First-principles data

formula, symmetry, case, functional, remark, result, measured
Li2O(001) slab, "P42/mnm, tetragonal", 12.2 Å thin film, HSE06, -, surface energy 1.24 J/m2, -
CaAg2GeS4(100) slab, "I222, orthorhombic", 10.2 Å thin film, rev-vdW-DF2, -, ionization energy 5.69 eV, -
Mg2SiGeO6, "C2/m, monoclinic", -, PBEsol, -, shear modulus (Hill average) 95.56 GPa; Young's modulus (Hill average) 246.3 GPa; Poisson's ratio (Hill average) 0.289; longitudinal speed of sound in a polycrystal 8.273 km/s; transverse speed of sound in a polycrystal 4.509 km/s; elastic Debye temperature 729.0 K, -
rock-salt PbSe, Fm-3m, "Te substituting for Pb, 1 in 16", r2SCAN, "doubtful: the moment doesn't fit the electron count, so bands are partly filled on this k-mesh", net spin moment of the cell 1 μB; largest spin moment on one atom 0.467 μB, -
HfTi6SiC4, "P-6m2, hexagonal", "neutral missing Ti atom (site 3 of 3), vs. pure elements, 48 atoms/cell", r2SCAN+SOC, doubtful: it includes the strain energy of another functional's geometry, defect formation energy 7.55 eV, -
Mg2Zn3Al2, -, "(010) film, ca. 10 Å thick, in the ordered crystal's own setting, outermost Mg sites occupied by Cd", HISS, -, density of states within about 0.2 eV of the Fermi level 0.374 states/eV per atom, -
Ti2Ir2NiCuAl2, "P-4m2, tetragonal", "neutral Ni-on-Al antisite, vs. pure elements, 32 atoms/cell", r2SCAN+rVV10, -, defect formation energy 1.76 eV, -
Fe6CoPd5, Immm, -, EAM (force field), without LO-TO splitting, top optical phonon 249 cm-1, -
LaPtBN, P4/nmm, "Y substituting for La, 1 in 8", HSEsol, -, density of states within about 0.4 eV of the Fermi level 0.214 states/eV per atom, -
Ba4Se3Te, Pmmm, -, LDA, -, volume 35.9 Å³/atom, -
Nb4W5(100) slab, "I4/mmm, tetragonal", 14.4 Å thin film, HISS, -, work function 3.80 eV, -
Zn2InPN4, Pmn21, "Hg substituting for In, 1 in 4", PBEsol, "doubtful: the moment doesn't fit the electron count, so bands are partly filled on this k-mesh", net spin moment of the cell 0.523 μB; largest spin moment on one atom 0.076 μB, -
PbCdSTe(11-20) slab, "R3m, rhombohedral", 6.3 Å thin film, r2SCAN, -, surface energy 0.21 J/m2, -
Nb6FeAs2(10-10) slab, "P-62m, hexagonal", 6.1 Å thin film, SevenNet-0 (machine-learned potential), -, surface energy 1.55 J/m2, -
Li3Tl2Br5, "C2/m, monoclinic", "neutral missing Br atom (site 1 of 3), 30 atoms per supercell", MGGAC, -, net spin moment of the cell 0.999 μB; largest spin moment on one atom 0.039 μB, -
Mg2Cd2S3Te, R3m, "Bi substituting for Te, 1 in 4", SOGGA, "doubtful: the moment doesn't fit the electron count, so bands are partly filled on this k-mesh", calculated gap between filled and empty levels 0.000 eV, -
Sc4FeGa3, "P4/mmm, tetragonal", -, PBEsol, -, energy of formation -0.55 eV/atom, -
ordered Mg0.5Zn0.5S, "I-42d, tetragonal", -, HSE06, -, calculated band gap 3.89 eV, -
BeCdZn2S4, "Cm, monoclinic", "N substituting for S (site 2 of 8), 3.12% N doping", PBEsol, -, calculated widest gap near the Fermi level 1.915 eV; calculated gap between filled and empty levels 0.000 eV, -
Ti5Ru4Ga, "P4/mmm, tetragonal", -, LDA, doubtful, density of states within about 0.2 eV of the Fermi level 0.525 states/eV per atom, -
BaCu2Si, "R-3m, rhombohedral", "neutral missing Cu atom, 32 atoms per supercell", r2SCAN, -, mean outward shift of the defect site's first shell of neighbours -0.004 Å; largest shift of a host atom 0.219 Å, -
Si(110) slab, "Ia-3, cubic", 4.7 Å thick hydrogen-passivated film, r2SCAN, -, ionization energy 5.18 eV, -
ordered Cs2.5K0.5Bi, "P-6m2, hexagonal", "neutral missing K atom, vs. pure elements, 32 atoms/cell", r2SCAN, -, defect formation energy 1.16 eV, -
Ge3P4, "P-43m, cubic", "neutral Ge-on-P antisite, Ge-rich environment, 28 atoms per supercell", SG4, doubtful: it includes the strain energy of another functional's geometry, defect formation energy 0.63 eV, -
Mg3V2O8, "Cmce, orthorhombic", "Se substituting for Mg (site 2 of 2), 1/6 substitution", PBEsol, -, calculated gap between filled and empty levels 0.893 eV, -
Au4InSnSb2, "Fmmm, orthorhombic", -, r2SCAN, -, volume 23.1 Å³/atom, -
Cu2CdGeSeTe3, "Cm, monoclinic", -, PBEsol, -, density of states within about 0.2 eV of the Fermi level 0.055 states/eV per atom, -
YScPd2, P4/mmm, -, PET-MAD-S 1.6 (machine-learned potential), -, elastic constant C44 27.20 GPa; Poisson's ratio (Hill average) 0.343; longitudinal speed of sound in a polycrystal 4.141 km/s; transverse speed of sound in a polycrystal 2.025 km/s; elastic Debye temperature 250.9 K, -
Nb3Rh7(100) slab, "C2/m, monoclinic", 20.6 Å thin film, OFR2, doubtful: it includes the strain energy of another functional's geometry, surface energy 2.49 J/m2, -
cinnabar (HgS), "P3221, trigonal", "Au substituting for Hg, 1/12 substitution", HSE06+D3(BJ), -, calculated widest gap near the Fermi level 1.434 eV; calculated gap between filled and empty levels 0.000 eV, "undoped HgS (cinnabar (alpha), P3121): band gap 2.1 eV (direct)"
Sc2Cu2Bi(101) slab, "P4/mbm, tetragonal", 10.0 Å thin film, r2SCAN, -, density of states within about 0.2 eV of the Fermi level 0.571 states/eV per atom, -
Ba3PbO4, Amm2, -, rev-vdW-DF2, -, energy of formation -2.43 eV/atom, -